| Crystal | Symmetry | System | Functional | Remark | Substitutional energy [eV] |
|---|---|---|---|---|---|
| Mg2Rh5GaB2 | P4/mbm | In substituting for Ga, 1 in 4 | DFT (r2SCAN) | - | 1.03 |
| monoclinic Cu2SiS3 | - | B_Si, 1/6 substitution | DFT (r2SCAN) | - | 0.86 |
| SrPdIn4 | P21/m, monoclinic | Au_Pd, 1/4 substitution | DFT (r2SCAN) | doubtful | 0.39 |
| ZnO | F-43m | Br substituting for O, 1 in 16 | LAK | doubtful: it includes the strain energy of another functional's geometry | 3.27 |